We ran r2SCAN+rVV10 on the added Zr atom (originally bonded to 6 F) carrying 1 THF on β-ZrF4(100) with one added ZrF4 unit (simulation cell with a 1.54 nm² cross-section parallel to the surface) and found that its q_Bader(Zr) is 2.85 e, its total ligand charge from Bader analysis is 0.14 e, its Δz(Zr), outward positive is 0.17 Å, its shortest Zr-surface bond distance, d_min is 2.11 Å and its remaining back-bond count of the Zr atom to the surface is 4.